Calculated properties

Task: estimate the BEEF-vdW on rev-vdW-DF2 geometries result for an ordered monolayer of the thiol C11H24OS (R-SH → RS* + ½ H2, R = 11-hydroxyundecyl) on clean cobalt (0001) surface (packing density 5.44 molecules/nm², 2 per supercell) (remark: not checked against measurements; uncertain by about 0.2 μB).
Answer: change in spin moment of the ferromagnetic slab upon adsorption -0.4 μB per molecule